DFT results

With DFT-PBE, we obtain for Mn₂TeO₆ (P3̄1m) a formation energy from the elements of -1.41 eV atom⁻¹. Calculations on GeVBr₂Cl₂ (I2₁2₁2₁) with r2SCAN+U yield a formation energy from the elements of -1.05 eV atom⁻¹. Calculations on LiYS₂ (Cm) (non-spin-polarized) with DFT-r2SCAN yield a formation energy from the elements of -2.09 eV atom⁻¹. Calculations on La₂AsTe (I4₁/amd) with DFT-r2SCAN yield a formation energy from the elements of -1.86 eV atom⁻¹. Calculations on BiAuI4 (P2/m) with DFT-PBE yield a formation energy from the elements of -0.22 eV atom⁻¹. With DFT-PBEsol, we obtain for CaNi₄Cu (P6̄m2) a formation energy from the elements of -0.10 eV atom⁻¹. With DFT-r2SCAN, we obtain for cesium nitrite (CsNO₂) (P3₁21) a formation energy from the elements of -0.99 eV atom⁻¹. In experiments on CsNO2 (Pm-3m), the formation enthalpy is -85 kcal/mol, or -0.921 eV/atom (298 K). With DFT-r2SCAN, we obtain for NaLiCu₂F₆ (Pc) a formation energy from the elements of -2.31 eV atom⁻¹.